Compound  Space group  System  Theory  −ΔE_rxn for O2 uptake [eV per molecule]  O2 uptake by weight in the first reaction step [%]
Y2IrGa3  Pmc2_1, #26  species: O2  r2SCAN+rVV10  11.33  1.7
NdCoSi  P4/nmm, #129  species: O2  DFT-r2SCAN  11.47  5.2
Hf2Fe7  C2/m, #12  species: O2  DFT-r2SCAN  10.66  2.6